First-principles data

PBE run on monoclinic HfW3Mo2N6 in C2/m finished: shortest distance from Mo to its first shell of neighbours = 2.173 Å, longest distance from Mo to its first shell of neighbours = 2.277 Å